Simulation summary

formula  functional  shortest bond from adsorbate Al to surface Co [Å]  shortest bond from adsorbate Al to surface Al [Å]  shortest bond from adsorbate C to surface Co [Å]  shortest bond from adsorbate C to surface Al [Å]  shortest bond from adsorbate N to surface Co [Å]  longest C-C bond length within the adsorbate [Å]
Al(N(CH3)2)2(EtCp) adsorbed on Al/Co-terminated CoAl(110)  rev-vdW-DF2  2.44  2.62  2.05  2.30  2.13  1.53